Y2TiS5 (space group Pnma)
functional: DFT-r2SCAN
shear modulus: 48.0 GPa
Young's modulus: 123 GPa
Poisson ratio: 0.28
density: 4.14 g/cm³
hydrostatic bulk modulus: 89.6 GPa
universal anisotropy index: 0.19

Mn2IrTe6 (space group P-31m)
functional: r2SCAN+rVV10
shear modulus: 18.1 GPa
Young's modulus: 47.3 GPa
Poisson ratio: 0.31
density: 7.64 g/cm³
hydrostatic bulk modulus: 38.6 GPa
universal anisotropy index: 1.4